crystal & space group & theory & formation energy from the elements [eV/atom] & experiment \\
\hline
AgBiS2 & P63mc & r2SCAN & -0.31 & AgBiS2 (phase not stated): formation enthalpy = -118.6 kJ/mol (298 K, EMF) \\
Na$_3$Ru$_4$O$_{12}$ & P1 & r2SCAN & -1.28 & - \\
Cs$_2$CdInOF$_5$ & I4mm & r2SCAN+rVV10 & -2.62 & - \\
KLa2AlSe5 & I4/mcm & r2SCAN & -1.86 & - \\